Simulation summary

At the HSE06 level, ordered Mg0.5Zn0.5GaAlTeSe3 (P2, #3) shows a computed direct band gap of 2.45 eV and a bandgap calculated with spin–orbit coupling (SOC) of 2.31 eV. According to r²SCAN+rVV10, K2Na6ThTe6 (R-3, #148) has a modulus of rigidity of 13 GPa and a Young's modulus E of 34 GPa.